Computed values

At the PBEsol level, a thin film exposing the (100) face of AlMoSb (approx. thickness 9 Å, Tl instead of the outermost Al) shows a ⟨d<sub>NN</sub>⟩ of 2.738 angstrom, a z<sub>max</sub> − z<sub>min</sub> of the atomic positions of 8.476 angstrom and a substituent–host NN distance in the slab of 3.000 angstrom. At the r2SCAN level, a Ga<sub>4</sub>Ir<sub>3</sub>Pt(110) slab [P4/mmm] (film 6.2 angstroms in thickness) shows a ⟨d<sub>NN</sub>⟩ of 2.586 angstrom, a z<sub>max</sub> − z<sub>min</sub> of the slab's atomic positions of 4.553 angstrom and a minimum interatomic distance of 2.512 angstrom. At the HSE06 level, a BeCd<sub>3</sub>Te<sub>4</sub>(100) slab [I-42m] (film 6.3 angstroms in thickness) shows a ⟨d<sub>NN</sub>⟩ of 2.532 angstrom, a z<sub>max</sub> − z<sub>min</sub> of the slab's atomic positions of 6.466 angstrom and a minimum interatomic distance of 2.362 angstrom. According to r2SCAN, the (101) surface of VRu3Ge2 [P4/mmm] (11.3 Å film) has a ⟨d<sub>NN</sub>⟩ of 2.497 angstrom, a z<sub>max</sub> − z<sub>min</sub> of the slab's atomic positions of 10.42 angstrom and a minimum interatomic distance of 2.357 angstrom. At the r2SCAN level, the (0001) surface of MoZn3 [P63/mmc] (11.1 Å film) shows a ⟨d<sub>NN</sub>⟩ of 2.631 angstrom, a z<sub>max</sub> − z<sub>min</sub> of the slab's atomic positions of 9.151 angstrom and a minimum interatomic distance of 2.594 angstrom. At the r2SCAN level, a CoIr<sub>2</sub>(110) slab [I4/mmm] (film 9.4 angstroms in thickness) shows a ⟨d<sub>NN</sub>⟩ of 2.562 angstrom, a z<sub>max</sub> − z<sub>min</sub> of the slab's atomic positions of 7.464 angstrom and a minimum interatomic distance of 2.529 angstrom. According to PBEsol, an AgPrSb<sub>2</sub>(100) slab [P4/nmm] (film 6.5 angstroms in thickness) has a ⟨d<sub>NN</sub>⟩ of 2.937 angstrom, a z<sub>max</sub> − z<sub>min</sub> of the slab's atomic positions of 4.733 angstrom and a minimum interatomic distance of 2.729 angstrom. At the r2SCAN level, an AlCaGaIr(11-20) slab [R3m] (film 4.3 angstroms in thickness) shows a ⟨d<sub>NN</sub>⟩ of 2.555 angstrom, a z<sub>max</sub> − z<sub>min</sub> of the slab's atomic positions of 2.681 angstrom and a minimum interatomic distance of 2.408 angstrom.